formula, space group, case, theory, vacancy formation energy of the least electronegative element [eV], total magnetic moment change ΔM upon vacancy formation [μ_B]
CuAl2-type Cr2B, -, neutral chromium vacancy, r²SCAN, 2.96, 0.00
Ti8C2N, C2/m, neutral Ti vacancy, r²SCAN, 3.35, 0.00